{"formula": "B19′ NiTi", "xc": "HSE06", "density of states within about 0.2 eV of the Fermi level [states/eV per atom]": 0.279, "mean Fermi velocity [10⁵ m/s]": 4.110}